First-principles data

Crystal; System; Theory; Remark; Isotropic ¹¹¹Cd hyperfine coupling a [MHz]; Axial ¹¹¹Cd hyperfine coupling b (A∥ = a + 2b) [MHz]
α-GaN; Cd_Ga-In_Ga associate, charge +1, spin 1, about C1 symmetry, nucleus: Cd with 4 N at 2.11 to 2.20 Å, part of the defect, 2.19 Å from the atom with the most spin; r2SCAN on HSE06 geometries; the isotropic part lacks core polarization; 227; 12.2